Relaxed structures from a DFT study of interstitial Nb inside the layer in free-standing monolayer 2H-WS2

They can include metastable forms and reference structures, such as a clean host or a free molecule. Learned potentials proposed many of the starting structures, and made any amorphous part.

A slab (NbS72W36, charge +1, net moment 2 μB), relaxed in HSE06:
109
Lattice="18.9535 0 0 -9.4768 16.4142 0 0 0 19" pbc="T T F"
S 0 2.144 7.699
S -7.62 15.342 7.697
S 7.621 15.342 7.698
S 3.161 1.825 7.926
S 6.322 1.831 7.879
S 9.477 1.828 7.873
S 12.632 1.832 7.879
S 15.793 1.825 7.926
S -1.601 4.592 7.899
S 1.601 4.592 7.898
S 4.747 4.558 7.878
S 7.901 4.561 7.872
S 11.054 4.561 7.873
S 14.207 4.559 7.879
S -3.163 7.305 7.87
S 0 7.304 7.87
S 3.163 7.305 7.868
S 6.322 7.292 7.871
S 9.477 7.292 7.872
S 12.632 7.292 7.872
S -4.732 10.023 7.87
S -1.578 10.032 7.867
S 1.578 10.032 7.866
S 4.732 10.023 7.868
S 7.903 10.024 7.877
S 11.052 10.023 7.878
S -6.3 12.732 7.899
S 6.301 12.732 7.897
S -3.151 12.762 7.87
S 0 12.765 7.867
S 3.151 12.762 7.869
S 9.477 12.765 7.926
S -4.7 15.504 7.899
S -1.569 15.501 7.87
S 1.57 15.501 7.87
S 4.701 15.505 7.899
W 0.001 0 8.424
W 6.349 0.005 9.438
W 9.477 0.002 9.431
W 12.605 0.005 9.438
W 4.752 2.743 9.449
W 7.903 2.74 9.434
W 11.051 2.741 9.435
W 14.202 2.743 9.45
W 0 5.502 9.445
W 3.179 5.496 9.437
W 6.325 5.473 9.433
W 9.477 5.471 9.432
W 12.629 5.473 9.435
W 15.775 5.496 9.438
W -1.579 8.215 9.43
W 1.58 8.215 9.429
W 4.74 8.206 9.429
W 7.899 8.2 9.433
W 11.055 8.2 9.434
W 14.214 8.206 9.431
W -3.152 10.939 9.43
W 0 10.943 9.427
W 3.152 10.939 9.429
W 6.307 10.913 9.436
W 9.477 10.927 9.448
W 12.647 10.913 9.438
W -4.712 13.663 9.445
W -1.572 13.674 9.43
W 1.573 13.674 9.43
W 4.712 13.663 9.444
W -1.585 2.782 9.475
W 1.586 2.782 9.475
W -7.859 13.651 9.474
W 7.86 13.65 9.474
W -6.275 16.395 9.475
W 6.276 16.396 9.475
Nb 0.001 0 10.816
S 3.179 1.835 11.006
S 6.336 1.83 11.002
S 9.477 1.826 10.993
S 12.618 1.83 11.002
S 15.775 1.835 11.007
S -1.612 4.628 11.003
S 1.613 4.628 11.002
S 4.753 4.572 11.001
S 7.902 4.563 10.993
S 11.051 4.562 10.994
S 14.201 4.572 11.002
S -3.163 7.314 10.994
S 0.001 7.32 10.998
S 3.164 7.314 10.992
S 6.32 7.294 10.991
S 9.477 7.289 10.993
S 12.634 7.294 10.993
S -4.724 10.017 10.994
S -1.575 10.033 10.99
S 1.576 10.033 10.989
S 4.725 10.017 10.992
S 7.894 10.012 11
S 11.059 10.012 11.001
S -6.275 12.704 11.003
S 6.275 12.703 11.002
S 9.477 12.743 11.006
S -3.137 12.754 10.999
S 0 12.761 10.99
S 3.138 12.754 10.998
S -4.663 15.497 11.003
S -1.561 15.497 10.994
S 1.561 15.497 10.994
S 4.663 15.496 11.003
S 0 2.257 11.301
S -7.522 15.285 11.303
S 7.523 15.285 11.302

A slab (NbS72W36, charge +1), relaxed in HSE06:
109
Lattice="18.9535 0 0 -9.4768 16.4142 0 0 0 19" pbc="T T F"
S 7.736 15.409 7.592
S 12.617 1.827 7.727
S 11.019 4.545 7.717
S 14.192 4.551 7.698
S -3.157 7.305 7.673
S 0.015 7.29 7.722
S 9.446 7.269 7.717
S 12.612 7.281 7.682
S -4.729 10.027 7.673
S -1.565 10.039 7.689
S 1.593 10.03 7.714
S 4.74 10.014 7.728
S 7.891 10.013 7.726
S 11.038 10.015 7.698
S 6.318 12.738 7.721
S -3.155 12.781 7.722
S 0.006 12.778 7.714
S 3.165 12.77 7.718
S 1.566 15.512 7.728
S 4.714 15.517 7.721
S 6.242 1.832 7.834
S 9.434 1.826 7.755
S 15.818 1.871 7.752
S 0.012 1.965 7.801
S 1.583 4.525 7.845
S 4.708 4.489 7.834
S 7.853 4.534 7.769
S -1.579 4.566 7.771
S 3.163 7.272 7.757
S 6.298 7.256 7.754
S -6.311 12.764 7.771
S 9.53 12.762 7.752
S -7.768 15.442 7.801
S -4.767 15.522 7.845
S -1.597 15.517 7.757
S 3.076 1.776 7.99
W 9.402 16.37 8.979
W 14.208 8.203 9.228
W 12.622 0.005 9.286
W 15.777 0.031 9.258
W 7.875 2.728 9.346
W 11.038 2.736 9.289
W 14.197 2.748 9.283
W -0.013 5.517 9.332
W 6.301 5.455 9.346
W 9.458 5.46 9.293
W 12.614 5.468 9.254
W 15.756 5.509 9.252
W -1.583 8.22 9.251
W 1.578 8.221 9.289
W 4.737 8.207 9.305
W 7.888 8.191 9.289
W 11.043 8.189 9.254
W -3.149 10.933 9.251
W 0.007 10.947 9.262
W 3.164 10.946 9.278
W 6.316 10.928 9.286
W 9.478 10.921 9.283
W 12.649 10.89 9.252
W -4.705 13.644 9.332
W 7.916 13.648 9.258
W -1.568 13.67 9.289
W 1.585 13.681 9.278
W 4.744 13.682 9.275
W -0.001 16.413 9.305
W -1.593 2.795 9.393
W 3.162 5.487 9.36
W -7.852 13.637 9.393
W -3.143 16.409 9.36
W 4.7 2.713 9.454
W 1.496 2.786 9.517
W -6.316 16.316 9.517
S 12.621 1.83 10.844
S 11.053 4.564 10.838
S 14.187 4.583 10.822
S -3.183 7.328 10.802
S 9.479 7.29 10.838
S 12.633 7.293 10.801
S -4.721 9.993 10.802
S -1.577 10.032 10.812
S 4.735 10.04 10.85
S 7.896 10.015 10.843
S 11.063 9.994 10.822
S 1.578 10.05 10.835
S 0.016 12.755 10.835
S 3.168 12.771 10.835
S 6.325 12.764 10.828
S 1.586 15.494 10.85
S 4.74 15.51 10.828
S 7.948 15.531 10.757
S 6.337 1.806 10.948
S 9.486 1.818 10.871
S 15.747 1.833 10.861
S 4.733 4.585 10.948
S 7.904 4.563 10.889
S -1.674 4.7 10.86
S 1.584 4.701 10.942
S 3.154 7.343 10.877
S 6.317 7.305 10.871
S -0.022 7.356 10.853
S -6.243 12.614 10.86
S -3.117 12.716 10.853
S 9.461 12.72 10.861
S -4.614 15.435 10.942
S -1.54 15.473 10.877
S 3.093 1.785 11.077
Nb 0.561 0.324 11.242
S -0.138 2.516 11.408
S -7.367 15.036 11.408

A slab (NbS72W36, charge +1), relaxed in HSE06:
109
Lattice="18.9535 0 0 -9.4768 16.4142 0 0 0 19" pbc="T T F"
S 0.005 2.144 7.716
S -7.624 15.334 7.685
S 7.626 15.33 7.695
S 3.161 1.825 7.927
S 6.321 1.832 7.878
S 9.477 1.829 7.872
S 12.633 1.832 7.878
S 15.793 1.825 7.924
S -1.6 4.594 7.9
S 1.603 4.597 7.9
S 4.747 4.56 7.882
S 7.9 4.562 7.874
S 11.054 4.562 7.874
S 14.207 4.56 7.88
S -3.163 7.306 7.871
S 0 7.306 7.872
S 3.164 7.306 7.872
S 6.323 7.293 7.875
S 9.477 7.293 7.876
S 12.631 7.294 7.874
S -4.733 10.023 7.872
S -1.578 10.032 7.867
S 1.578 10.032 7.867
S 4.732 10.022 7.873
S 7.904 10.024 7.883
S 11.05 10.025 7.882
S -6.299 12.731 7.899
S 6.297 12.727 7.9
S -3.152 12.762 7.87
S 0 12.765 7.866
S 3.151 12.762 7.87
S 9.477 12.767 7.936
S -4.705 15.505 7.899
S -1.57 15.501 7.868
S 1.57 15.501 7.868
S 4.705 15.504 7.899
W -9.476 16.411 8.413
W 6.347 0.006 9.436
W 9.477 0.002 9.428
W 12.606 0.005 9.436
W 7.902 2.74 9.434
W 11.052 2.74 9.434
W 14.202 2.743 9.449
W 0.001 5.504 9.447
W 3.18 5.498 9.441
W 6.326 5.474 9.437
W 9.477 5.471 9.434
W 12.629 5.473 9.436
W 15.775 5.497 9.439
W -1.58 8.217 9.431
W 1.58 8.217 9.432
W 4.741 8.206 9.433
W 7.899 8.2 9.438
W 11.055 8.201 9.437
W 14.214 8.206 9.432
W -3.152 10.94 9.43
W 0 10.944 9.427
W 3.151 10.939 9.431
W 6.307 10.912 9.442
W 12.646 10.913 9.44
W -4.712 13.663 9.445
W -1.573 13.675 9.429
W 1.572 13.675 9.429
W 4.712 13.662 9.446
W 4.753 2.743 9.451
W -1.594 2.783 9.476
W 1.595 2.79 9.478
W 9.477 10.927 9.454
W 7.848 13.649 9.48
W -7.849 13.658 9.479
W -6.286 16.39 9.475
W 6.283 16.396 9.474
Nb 9.481 16.402 10.797
S 3.179 1.834 11.008
S 6.336 1.829 11.002
S 9.477 1.825 10.991
S 12.619 1.829 11.001
S 15.774 1.834 11.008
S -1.612 4.628 11.005
S 1.613 4.632 11.007
S 4.754 4.571 11.004
S 7.903 4.561 10.995
S 11.052 4.561 10.995
S 14.201 4.571 11.002
S -3.163 7.315 10.996
S 0 7.322 11
S 3.164 7.316 10.997
S 6.32 7.294 10.996
S 9.478 7.288 10.997
S 12.635 7.294 10.995
S -4.724 10.018 10.995
S -1.575 10.035 10.991
S 1.574 10.035 10.991
S 4.723 10.017 10.996
S 7.895 10.012 11.006
S 11.06 10.013 11.006
S -6.272 12.703 11.006
S 6.269 12.701 11.008
S 9.477 12.748 11.008
S -3.137 12.756 10.998
S 0 12.763 10.989
S 3.136 12.756 10.999
S -4.666 15.498 11.001
S -1.562 15.498 10.992
S 1.562 15.498 10.992
S 4.667 15.498 11.001
S 0.003 2.247 11.283
S -7.52 15.281 11.315
S 7.525 15.281 11.305

A slab (NbS72W36, net moment 1 μB), relaxed in HSE06:
109
Lattice="18.9535 0 0 -9.4768 16.4142 0 0 0 19" pbc="T T F"
S -0.018 2.184 7.689
S -7.594 15.307 7.688
S 7.666 15.369 7.73
S 6.3 1.825 7.883
S 9.468 1.826 7.874
S 12.628 1.831 7.878
S 15.791 1.839 7.919
S 4.731 4.543 7.883
S -1.608 4.614 7.897
S 1.59 4.612 7.89
S 7.887 4.553 7.876
S 11.045 4.558 7.872
S 14.202 4.562 7.876
S -3.163 7.313 7.862
S 0.001 7.318 7.865
S 3.163 7.308 7.871
S 6.315 7.286 7.874
S 9.47 7.286 7.872
S 12.628 7.29 7.869
S -4.724 10.017 7.861
S -1.57 10.036 7.861
S 1.585 10.039 7.863
S 4.738 10.027 7.869
S 7.9 10.02 7.878
S 11.052 10.017 7.875
S -6.285 12.714 7.896
S 6.315 12.742 7.898
S -3.138 12.755 7.864
S 0.01 12.767 7.863
S 3.161 12.768 7.868
S 9.488 12.755 7.918
S -4.687 15.485 7.889
S -1.566 15.499 7.87
S 1.576 15.503 7.869
S 4.716 15.512 7.899
S 3.116 1.799 7.953
W 0.065 0.037 8.424
W 9.48 -0.001 9.429
W 12.612 0.005 9.436
W 7.889 2.733 9.436
W 11.045 2.739 9.433
W 14.198 2.746 9.446
W -0.001 5.523 9.442
W 3.169 5.497 9.438
W 6.311 5.465 9.436
W 9.468 5.466 9.432
W 12.623 5.472 9.431
W 15.769 5.511 9.433
W -4.739 8.206 9.424
W -1.579 8.223 9.425
W 1.58 8.225 9.427
W 4.74 8.21 9.429
W 7.894 8.195 9.433
W 11.051 8.195 9.43
W -3.145 10.935 9.424
W 0.008 10.947 9.423
W 3.159 10.944 9.427
W 6.311 10.919 9.436
W 9.478 10.922 9.444
W 12.658 10.9 9.431
W -4.694 13.651 9.441
W -1.563 13.67 9.426
W 1.581 13.677 9.427
W 4.723 13.669 9.442
W -3.131 16.41 9.437
W 15.768 0.002 9.468
W 4.727 2.729 9.453
W -1.6 2.804 9.473
W 1.524 2.821 9.474
W -7.848 13.626 9.471
W 7.886 13.654 9.468
W -6.271 16.322 9.473
Nb 0.083 0.047 10.757
S 3.127 1.804 10.986
S 6.316 1.821 11.002
S 9.47 1.822 10.991
S 12.616 1.83 10.998
S 15.772 1.848 11.003
S 1.599 4.649 11.008
S 4.736 4.559 11.002
S 7.892 4.556 10.992
S 11.045 4.56 10.991
S 14.197 4.576 10.996
S -1.622 4.652 10.997
S -3.165 7.323 10.99
S -0.001 7.335 10.996
S 3.162 7.319 10.991
S 6.314 7.29 10.991
S 9.472 7.285 10.991
S 12.632 7.293 10.987
S -4.717 10.012 10.989
S -1.569 10.037 10.985
S 1.581 10.041 10.987
S 4.73 10.024 10.992
S 7.894 10.011 10.997
S 11.062 10.007 10.995
S -6.259 12.683 10.995
S -3.125 12.745 10.995
S 6.292 12.719 10.996
S 9.488 12.735 11.002
S 0.01 12.763 10.987
S 3.148 12.76 10.995
S -4.651 15.474 11.007
S -1.557 15.492 10.99
S 1.569 15.498 10.992
S 4.685 15.503 10.996
S -0.026 2.299 11.312
S -7.499 15.241 11.311
S 7.588 15.323 11.255

A slab (NbS72W36, charge -1), relaxed in r2SCAN+rVV10:
109
Lattice="19.0199 0 0 -9.5099 16.4717 0 0 0 19" pbc="T T F"
S -0.001 2.164 7.709
S -7.637 15.388 7.711
S 7.639 15.39 7.711
S 3.155 1.821 7.932
S 6.337 1.834 7.88
S 9.509 1.834 7.872
S 12.681 1.835 7.879
S 15.863 1.822 7.931
S -1.606 4.628 7.89
S 1.605 4.627 7.89
S 4.757 4.571 7.879
S 7.925 4.575 7.874
S 11.093 4.576 7.874
S 14.261 4.572 7.879
S -3.174 7.337 7.865
S -0.001 7.342 7.863
S 3.172 7.336 7.864
S 6.343 7.318 7.872
S 9.509 7.319 7.874
S 12.675 7.319 7.872
S -4.744 10.056 7.866
S -1.582 10.069 7.861
S 1.58 10.069 7.86
S 4.743 10.056 7.865
S 7.93 10.065 7.88
S 11.09 10.065 7.881
S -6.306 12.767 7.893
S -3.153 12.801 7.866
S -0.001 12.807 7.861
S 3.152 12.801 7.863
S 6.306 12.768 7.891
S 9.51 12.826 7.933
S -4.701 15.548 7.892
S 4.701 15.548 7.89
S -1.571 15.551 7.866
S 1.57 15.552 7.865
W 0.001 0.002 8.423
W 9.51 -0.002 9.432
W 7.926 2.747 9.437
W 11.092 2.747 9.437
W 14.262 2.747 9.45
W -3.186 5.525 9.437
W -0.001 5.54 9.443
W 3.185 5.525 9.437
W 6.342 5.491 9.437
W 9.509 5.49 9.436
W 12.676 5.491 9.437
W -4.754 8.237 9.432
W 4.753 8.237 9.431
W 7.925 8.232 9.437
W 11.093 8.232 9.438
W -1.585 8.251 9.429
W 1.584 8.251 9.429
W -6.319 10.95 9.44
W -3.157 10.975 9.431
W 0 10.981 9.427
W 3.157 10.975 9.429
W 6.318 10.95 9.438
W -4.713 13.702 9.446
W -1.573 13.718 9.431
W 1.573 13.718 9.43
W 4.713 13.702 9.443
W -3.133 16.468 9.439
W 3.132 16.468 9.438
W 4.756 2.746 9.451
W -1.573 2.82 9.472
W 1.57 2.82 9.472
W 9.509 10.977 9.452
W -7.856 13.7 9.474
W 7.855 13.701 9.473
W -6.284 16.422 9.474
W 6.284 16.424 9.472
Nb 0.001 0.002 10.714
S 3.167 1.83 10.999
S 6.349 1.832 11.005
S 9.51 1.83 10.997
S 12.669 1.832 11.004
S 15.85 1.83 10.998
S 4.76 4.583 11.004
S 7.927 4.577 10.999
S 11.092 4.576 10.999
S 14.258 4.583 11.004
S -1.616 4.662 11.006
S 1.614 4.662 11.006
S -3.173 7.345 10.999
S 3.172 7.345 10.998
S 6.339 7.32 10.997
S 9.509 7.317 10.999
S 12.679 7.32 10.997
S 0 7.356 11.003
S -4.736 10.051 11
S -1.578 10.07 10.996
S 1.578 10.07 10.995
S 4.735 10.051 10.999
S 7.92 10.056 11.005
S 11.098 10.055 11.006
S -6.282 12.742 11.009
S 6.281 12.743 11.007
S -3.14 12.793 11.005
S 0 12.803 10.996
S 3.14 12.794 11.003
S 9.509 12.811 11
S -4.667 15.54 11.009
S -1.563 15.547 11
S 1.563 15.547 10.999
S 4.666 15.54 11.006
S -0.002 2.269 11.289
S -7.548 15.337 11.291
S 7.548 15.339 11.289

A slab (NbS72W36, charge -1), relaxed in HSE06:
109
Lattice="18.9535 0 0 -9.4768 16.4142 0 0 0 19" pbc="T T F"
S -0.001 2.162 7.712
S -7.607 15.332 7.712
S 7.609 15.335 7.716
S 3.144 1.816 7.934
S 6.315 1.829 7.878
S 9.477 1.829 7.871
S 12.639 1.828 7.88
S 15.808 1.816 7.935
S -1.599 4.608 7.893
S 1.599 4.608 7.893
S 4.741 4.556 7.88
S 7.898 4.56 7.873
S 11.055 4.56 7.873
S 14.212 4.555 7.879
S -3.161 7.309 7.863
S 0.001 7.314 7.862
S 3.163 7.309 7.865
S 6.322 7.293 7.873
S 9.476 7.294 7.873
S 12.632 7.293 7.87
S -4.728 10.021 7.861
S -1.574 10.033 7.856
S 1.578 10.033 7.858
S 4.729 10.022 7.866
S 7.902 10.031 7.881
S 11.051 10.03 7.879
S -6.287 12.726 7.891
S 6.288 12.727 7.896
S -3.142 12.757 7.859
S 0.002 12.763 7.857
S 3.145 12.758 7.864
S 9.476 12.781 7.935
S -4.687 15.496 7.89
S -1.565 15.499 7.862
S 1.568 15.498 7.864
S 4.69 15.496 7.895
W 0.003 0.003 8.441
W 9.477 -0.002 9.424
W 4.741 2.737 9.446
W 7.899 2.738 9.431
W 11.054 2.738 9.432
W 14.212 2.738 9.448
W -3.174 5.506 9.433
W 0 5.52 9.44
W 3.174 5.505 9.435
W 6.321 5.472 9.432
W 9.477 5.471 9.43
W 12.632 5.472 9.431
W -4.737 8.208 9.424
W -1.578 8.222 9.422
W 1.579 8.222 9.424
W 4.737 8.208 9.427
W 7.898 8.203 9.433
W 11.056 8.203 9.431
W -6.296 10.912 9.432
W -3.146 10.937 9.42
W 0.001 10.943 9.418
W 3.147 10.937 9.425
W 6.298 10.913 9.436
W 9.477 10.938 9.448
W -4.696 13.655 9.437
W -1.567 13.671 9.421
W 1.569 13.671 9.423
W 4.699 13.655 9.442
W -3.122 16.411 9.431
W 3.124 16.411 9.435
W -1.567 2.807 9.472
W 1.565 2.807 9.471
W -7.83 13.653 9.471
W 7.832 13.655 9.474
W -6.264 16.366 9.469
W 6.265 16.369 9.473
Nb 0.004 0.002 10.716
S 3.16 1.823 10.99
S 6.329 1.825 10.994
S 9.476 1.823 10.986
S 12.624 1.826 10.996
S 15.793 1.827 10.993
S -1.609 4.646 10.999
S 1.608 4.644 10.999
S 4.745 4.568 10.996
S 7.9 4.56 10.989
S 11.054 4.561 10.989
S 14.208 4.57 10.996
S -3.161 7.321 10.988
S 0 7.332 10.993
S 3.161 7.32 10.99
S 6.318 7.295 10.988
S 9.478 7.292 10.989
S 12.637 7.296 10.986
S -4.717 10.017 10.986
S -1.572 10.036 10.982
S 1.572 10.036 10.984
S 4.719 10.017 10.991
S 7.894 10.019 10.997
S 11.062 10.02 10.995
S -6.258 12.699 10.996
S -3.128 12.749 10.99
S 3.128 12.75 10.994
S 6.261 12.7 11.002
S 0 12.759 10.982
S 9.479 12.763 10.994
S -4.65 15.485 10.996
S -1.557 15.492 10.987
S 1.557 15.493 10.989
S 4.652 15.487 11.001
S -0.001 2.268 11.287
S -7.513 15.28 11.286
S 7.518 15.283 11.288

A slab (NbS72W36, charge -2, net moment 1 μB), relaxed in r2SCAN+rVV10:
109
Lattice="19.0199 0 0 -9.5099 16.4717 0 0 0 19" pbc="T T F"
S -0.198 2.482 7.598
S -7.46 15.058 7.6
S 3.012 1.738 7.807
S 6.323 1.798 7.895
S 4.719 4.576 7.895
S 1.549 4.78 7.875
S -4.595 15.421 7.875
W 0.822 0.474 7.989
S 9.517 1.824 7.966
S 12.682 1.846 8.017
S 15.826 1.854 8.049
S 7.918 4.571 7.951
S 11.095 4.582 8.018
S -1.689 4.741 8.037
S 6.339 7.328 7.966
S 9.517 7.316 8.018
S -0.029 7.407 8.011
S 3.163 7.387 7.96
S -1.573 10.072 8.047
S 1.595 10.101 8.003
S 4.769 10.094 7.985
S 7.941 10.058 8.017
S -6.249 12.637 8.037
S -3.109 12.741 8.012
S 0.036 12.801 8.003
S 3.208 12.832 8.002
S 6.4 12.847 8.045
S 9.52 12.777 8.049
S -1.53 15.516 7.96
S 1.617 15.553 7.985
S 4.816 15.589 8.045
S 14.245 4.602 8.064
S 12.682 7.321 8.073
S -3.192 7.365 8.076
S -4.727 10.024 8.076
S 11.109 10.034 8.064
S 8.144 15.682 8.182
W 4.674 2.698 9.405
W 1.464 2.946 9.354
W -6.225 16.265 9.354
W 7.887 2.725 9.49
W 3.148 5.528 9.48
W 6.304 5.467 9.49
W 4.757 8.249 9.531
W -3.148 16.433 9.48
W 0.013 16.465 9.531
W 12.676 0.008 9.566
W 11.071 2.743 9.561
W 14.242 2.76 9.607
W -1.642 2.88 9.553
W 9.48 5.472 9.556
W 12.653 5.489 9.619
W -0.007 5.581 9.551
W 15.807 5.558 9.642
W 7.912 8.214 9.561
W 11.081 8.212 9.619
W -1.581 8.272 9.624
W 1.592 8.276 9.56
W 12.718 10.909 9.643
W -3.136 10.965 9.624
W 0.025 10.995 9.589
W 3.19 10.998 9.561
W 6.346 10.972 9.566
W 9.512 10.952 9.608
W -7.837 13.608 9.554
W -4.679 13.674 9.552
W -1.546 13.711 9.561
W 1.611 13.734 9.561
W 4.778 13.739 9.583
W 15.873 0.036 9.652
W 14.263 8.234 9.655
W 7.968 13.727 9.652
Nb 9.452 16.439 10.112
S 3.037 1.753 10.848
S 6.248 1.825 11.006
S 4.705 4.497 11.006
S 9.453 1.825 11.086
S 12.642 1.827 11.14
S 7.859 4.537 11.068
S 1.599 4.627 11.069
S 11.04 4.554 11.142
S 3.185 7.318 11.086
S 6.308 7.273 11.087
S 9.464 7.282 11.142
S 7.904 10.033 11.14
S 1.62 10.085 11.138
S 4.761 10.056 11.117
S 0.035 12.831 11.138
S 3.19 12.822 11.131
S 6.339 12.777 11.145
S -4.703 15.542 11.069
S -1.58 15.57 11.086
S 1.58 15.566 11.116
S 4.725 15.571 11.146
S 15.847 1.886 11.163
S -0.006 2.109 11.163
S 14.229 4.578 11.189
S -1.592 4.665 11.152
S 12.651 7.303 11.197
S -3.161 7.358 11.218
S 0.032 7.362 11.153
S 11.08 10.032 11.189
S -4.717 10.053 11.218
S -1.541 10.091 11.186
S -6.265 12.759 11.152
S -3.118 12.817 11.153
S 9.557 12.779 11.163
S -7.687 15.411 11.162
S 7.684 15.416 11.402

A slab (NbS72W36, charge -2, net moment 1 μB), relaxed in r2SCAN+rVV10:
109
Lattice="19.0199 0 0 -9.5099 16.4717 0 0 0 19" pbc="T T F"
S -0.003 2.154 7.69
S -7.643 15.391 7.69
S 7.645 15.395 7.689
S 3.147 1.816 7.936
S 6.333 1.833 7.874
S 9.509 1.835 7.869
S 12.684 1.833 7.874
S 15.868 1.817 7.935
S -1.607 4.619 7.89
S 1.604 4.619 7.889
S 4.754 4.567 7.874
S 7.924 4.574 7.868
S 11.093 4.574 7.867
S 14.262 4.567 7.873
S -3.174 7.331 7.859
S -0.001 7.337 7.86
S 3.172 7.331 7.86
S 6.344 7.316 7.868
S 9.509 7.319 7.867
S 12.673 7.316 7.869
S -4.747 10.056 7.859
S -1.583 10.066 7.855
S 1.582 10.066 7.855
S 4.745 10.057 7.859
S 7.93 10.067 7.874
S 11.087 10.067 7.873
S -6.312 12.769 7.89
S -3.155 12.801 7.861
S 0 12.807 7.855
S 3.155 12.802 7.86
S 6.311 12.771 7.889
S 9.509 12.834 7.935
S -4.706 15.549 7.889
S -1.574 15.552 7.86
S 1.573 15.552 7.86
S 4.706 15.551 7.889
W 0.001 -0.001 8.427
W 6.375 -0.002 9.433
W 12.643 -0.001 9.433
W 4.76 2.748 9.446
W 7.92 2.747 9.43
W 11.098 2.748 9.43
W 14.256 2.748 9.446
W -0.001 5.53 9.439
W 3.187 5.52 9.432
W 6.34 5.484 9.43
W 9.508 5.489 9.428
W 12.677 5.484 9.43
W 15.83 5.521 9.432
W -4.75 8.238 9.424
W -1.589 8.248 9.422
W 1.587 8.248 9.422
W 4.749 8.238 9.424
W 7.929 8.236 9.43
W 11.089 8.236 9.43
W 6.321 10.949 9.432
W 12.697 10.947 9.432
W -3.161 10.97 9.422
W -0.001 10.98 9.418
W 3.159 10.971 9.422
W 9.508 10.972 9.446
W -4.72 13.705 9.439
W -1.572 13.721 9.422
W 1.572 13.72 9.422
W 4.72 13.706 9.439
W 0 16.464 9.424
W -1.554 2.809 9.471
W 1.548 2.811 9.47
W -7.852 13.72 9.47
W 7.851 13.724 9.47
W -6.3 16.406 9.471
W 6.301 16.409 9.47
Nb 0.002 -0.001 10.727
S 3.162 1.825 10.989
S 6.347 1.831 10.999
S 9.509 1.831 10.986
S 12.67 1.831 10.998
S 15.853 1.825 10.989
S 4.76 4.58 10.999
S 7.926 4.576 10.99
S 11.091 4.576 10.99
S 14.257 4.581 10.999
S -1.617 4.656 11
S 1.614 4.656 11
S -3.173 7.342 10.991
S 3.172 7.342 10.99
S 6.341 7.318 10.985
S 9.509 7.316 10.99
S 12.677 7.318 10.985
S -0.001 7.354 10.993
S -4.738 10.051 10.991
S -1.579 10.068 10.984
S 1.578 10.068 10.984
S 4.736 10.052 10.99
S 7.921 10.056 10.998
S 11.096 10.056 10.999
S -6.285 12.741 11
S 6.285 12.743 11
S -3.14 12.792 10.993
S 0 12.803 10.984
S 3.14 12.793 10.993
S 9.508 12.816 10.988
S -4.669 15.54 11.001
S -1.565 15.546 10.991
S 1.564 15.546 10.991
S 4.669 15.542 11
S -0.003 2.264 11.31
S -7.548 15.335 11.311
S 7.55 15.34 11.311

A slab (NbS72W36, net moment 1 μB), relaxed in r2SCAN+rVV10:
109
Lattice="19.0199 0 0 -9.5099 16.4717 0 0 0 19" pbc="T T F"
S 15.325 2.13 6.784
Nb 16.486 1.464 8.501
S -0.055 1.828 8.997
S 3.156 1.842 8.998
S 6.346 1.832 8.988
S 9.536 1.826 8.995
S 12.75 1.816 9.02
S 14.313 4.522 9.02
S -1.606 4.553 9.049
S 1.573 4.589 9.011
S 4.755 4.579 8.99
S 7.937 4.571 8.986
S 11.121 4.56 8.993
S -3.167 7.308 9.016
S -0.007 7.313 9.014
S 3.168 7.323 9
S 6.342 7.319 8.989
S 9.519 7.313 8.986
S 12.697 7.3 8.995
S -4.754 10.063 8.995
S -1.586 10.064 9.004
S 1.582 10.067 9.004
S 4.752 10.067 9
S 7.922 10.064 8.99
S 11.096 10.06 8.988
S -6.35 12.816 8.991
S -3.173 12.813 8.995
S 0.001 12.814 9.004
S 3.173 12.821 9.014
S 6.322 12.815 9.01
S 9.493 12.818 8.998
S -7.946 15.569 9.007
S -4.764 15.563 8.992
S -1.582 15.558 8.995
S 1.597 15.56 9.016
S 4.764 15.585 9.049
S 7.899 15.606 8.996
W 7.938 2.743 10.55
W 6.348 5.488 10.549
W 9.524 5.482 10.549
W 7.931 8.23 10.549
W 11.103 8.226 10.55
W 9.509 10.977 10.55
W 3.161 0.008 10.556
W 6.338 0.003 10.552
W 9.511 0.001 10.562
W 12.686 0 10.594
W 19.01 0.006 10.595
W 4.758 2.748 10.55
W 11.123 2.739 10.563
W 14.359 2.691 10.572
W 1.574 2.761 10.57
W -3.167 5.485 10.594
W -0.001 5.494 10.592
W 3.173 5.492 10.561
W 12.7 5.469 10.563
W -4.755 8.234 10.562
W -1.587 8.239 10.574
W 1.585 8.238 10.566
W 4.759 8.233 10.558
W -3.175 10.984 10.56
W -0.004 10.983 10.566
W 3.168 10.98 10.566
W 6.34 10.978 10.561
W 12.676 10.981 10.551
W -4.763 13.731 10.553
W -1.59 13.729 10.56
W 1.581 13.726 10.574
W 4.751 13.726 10.592
W 7.906 13.729 10.57
W 11.083 13.73 10.555
W -1.584 2.78 10.686
W 6.311 16.453 10.685
S 3.171 1.843 12.117
S 6.346 1.834 12.111
S 9.523 1.834 12.119
S 12.718 1.846 12.133
S 14.271 4.534 12.133
S 1.598 4.576 12.138
S 4.766 4.575 12.115
S 7.936 4.573 12.11
S 11.106 4.569 12.117
S -3.179 7.334 12.138
S 0.005 7.336 12.138
S 3.177 7.321 12.124
S 6.35 7.315 12.114
S 9.518 7.313 12.11
S 12.683 7.308 12.119
S -4.763 10.07 12.119
S -1.592 10.074 12.129
S 1.583 10.067 12.128
S 4.758 10.06 12.124
S 7.931 10.057 12.115
S 11.094 10.059 12.111
S -6.348 12.812 12.114
S -3.18 12.817 12.119
S -0.011 12.813 12.129
S 3.159 12.799 12.139
S 6.347 12.8 12.137
S 9.5 12.804 12.117
S -7.921 15.554 12.127
S -4.76 15.563 12.114
S -1.592 15.561 12.12
S 1.569 15.558 12.138
S 0.032 1.819 12.173
S 15.865 1.821 12.216
S -1.59 4.636 12.199
S 4.7 15.53 12.199
S 7.95 15.535 12.173
